Compound; Symmetry; System; Functional; Remark; Result
reaction Ir(MeCp)(cod)* → Ir(MeCp)* + cod* on Ir(111) precovered with 7.4 O per nm²; -; 1.61 nm² cell, cod: 1,5-cyclooctadiene; rev-vdW-DF2; "this method missed its lab check on clean surfaces' barriers; includes a transfer of charge that depends on the cell, and is probably overstated; DFT didn't follow the whole path"; Ea from the adsorbed reactant 1.85 eV
Ge–H oxidation in GeH2(SiH3)–H (SiGe model cluster) by ClO⁻(aq); -; one-step oxidation, [etchant] = 1 M, 3 extra explicit H2O; LC-ωPBE-D3(BJ)/SMD//B3LYP-D4; "this method missed its lab check; the change with temperature is unreliable; B3LYP-D4 and ωB97M-V disagree, so the saddle may be misplaced; only the oxidant's O transfer was searched, and its Cl transfer may be much faster; ωB97M-V's barriers for Ge and SiGe are far above those from measured etch rates"; common logarithm of the transition-state theory (TST) rate per bond per second in 1 molar etchant at 80 °C -12.0
cubic magnesium oxide; Fm-3m; vacancy on the oxygen sublattice (V(O)), μ_tot(q = +1) = 1 μB, μ_tot(q = 0) = 0 μB; r²SCAN; this method missed its lab check; "transition level ε(+/0) measured from the VBM 3.09 eV; transition level ε(+/0) measured down from the CBM 2.60 eV"
amorphous-phase SnO2; -; one triplet O2 molecule, at rest in the lowest-energy site of one cell, centered 1.28 Å from the nearest atom of the pristine glass, shortest O–O contact 2.34 Å; r2SCAN+rVV10; "a learned potential made the glass; bonds of the glass change; the search can miss sites where the gas takes an electron or reacts"; "net Bader charge on the molecule -0.20 e; spin moment on the molecule normalized to the free-molecule value 0.87; molecular bond distance d_mol 1.247 Å; maximum atomic displacement of the glass 1.04 Å; strain energy stored in the glass 0.50 eV; deformation energy E_def remaining after guest removal 0.04 eV"
V_Si near the HfO2/Si(001) interface; -; site coordinated to 4 Si in the Si layer, 1.7 Å below its upper (001) interface with HfO2 (interface 1); HISS; "one site in one model; one charge is only metastable; the defect moves or rebonds away from this site; includes a wider rearrangement of the stack; the carrier is trapped on other atoms nearby; the same calculation in HSE06 missed its lab check"; (-1/-2) charge transition level above the Si VBM 1.69 eV
Ti-doped ZnO (P63mc, 1.39% of Zn sites substituted, 5.9×10²⁰ cm⁻³); -; regularly spaced neutral dopants, constrained to the pristine r2SCAN cell, no SO coupling; r²SCAN; the same calculation in HSE06 missed its lab check; "c-axis optical effective mass of the undoped host at the same electron density in the rigid-band approximation 0.457 mₑ; optical effective mass normal to c of the undoped host at the same electron density in the rigid-band approximation 0.477 mₑ"
cubic Al8SbAs7; F-43m; potassium interstitial (K(i)), alloy with an ordered atomic arrangement; HSE06; -; distance between K and its nearest neighbor Al in the +1 charge state 2.74 Å
low-density amorphous InGaZnO4 (5.24 g/cm³); -; "O atom (bonded to 2 In and 2 Zn; 3.39 Å from the defect) at an O vacancy with one H 3.1 Å away (charge -1; as H on metal; the missing O was bonded to 1 In, 2 Ga and 1 Zn; the metals nearest to the vacant site are Zn at 1.6 Å, In at 2.0 Å, Ga at 2.3 Å, In at 3.2 Å and Ga at 3.4 Å)"; r²SCAN; "such values missed their lab check; a learned potential made the glass; it may ionize in a larger cell; metals trap two of the electrons, and in HSE06 such forms are almost never as stable as charge +1"; "¹⁷O NMR quadrupolar coupling parameter C_Q 3.84 MHz; η (EFG) 0.62"
Zn(C2H5)2 on Cl-precovered Mo(110) (8.0 Cl/nm²); -; lateral cell area: 1.12 nm²; RPBE//rev-vdW-DF2; a rough estimate, and no saddle; penetration barrier through the adlayer, relative to the gas-phase molecule 1.70 eV
bare (110)-oriented tantalum surface; -; "C atom (in C8H13Pt; bonded to H, 2 C and Pt, and to Ta of the surface) of reacted Pt(MeCp)Me3 (split into C8H13Pt (on Ta) and CH3 (on Ta)), adsorption density 0.81 nm⁻²"; RPBE ΔSCF on r2SCAN+rVV10 geometries; "its lab check passed, but had no case like this; other products may be lower"; C 1s BE (vs. EF, one-point calibration to experiment) 284.36 eV
cubic aluminum; Fm-3m; freestanding [111]-oriented nanowire, 2.41 nm in diameter,, 199-atom repeat unit, axial transport at 300 K; r²SCAN; "not checked against measurements; the k-mesh may miscount a channel"; "conductance in the ballistic limit 31.3 G₀; conductance per unit cross-section in the ballistic limit 0.530 ×10¹⁵ S/m²; ballistic G/A as a fraction of the bulk value 0.377; σ/σ_bulk in the constant relaxation time approximation with τ = τ_bulk 0.214"
reaction 4/5 Ti5Si3(s) + TiCl4(g) → 3/5 Ti5Si4(s) + 2 TiCl2(s); -; -; RPBE//rev-vdW-DF2; this method missed its lab check, putting depositions too far uphill; "reaction energy from total electronic energies 0.61 eV; free energy change of the reaction at 200 °C, 1 bar of each gas 1.83 eV; free energy change of the reaction at 300 °C, 1 bar of each gas 2.06 eV; free energy change of the reaction at 400 °C, 1 bar of each gas 2.30 eV"